Computed values

compound & space group & system & functional & bulk modulus [GPa] \\
\hline
Fe$_{6}$RuIr & P$\bar{6}$m2, no. 187 & (1+1) SL & SevenNet-0 (machine-learned potential) & 151 \\